Simulation summary

When C-site Cl (ClC) in 3C-carborundum (charge +2, 1 unpaired electron) is calculated with DFT (r2SCAN), the shortest Cl–Si distance around Cl (×4) is 2.31 Å and the harmonic chlorine–silicon stretch constant for the 4 closest silicon atoms is 1.6 eV/Å².